Simulation summary

Q: What does r2SCAN+rVV10 give for KTlPaCl₆ (P-31c)?
A: The magnetic moment is 0.11 μB per atom.